Calculated properties

Within rev-vdW-DF2, PbTiO₃ (Pm3̄m) (cell parameters taken from PbSnO₃) is found to have a calculated band gap of 1.55 eV. Within SCAN, BaYAgCuO₅ (P4mm) (+0.5% equibiaxial strain in (001)) (remark: doubtful) is found to have a density of states within about 0.2 eV of the Fermi level of 0.287 states/eV per atom. Within r2SCAN, Cd₅BeS₃Se₃ (P3m1) is found to have an electron effective mass of 0.15 electron masses. Within PBE, HfNiGe₂ (Pmc2₁) is found to have a volume of 16.6 Å³ per atom.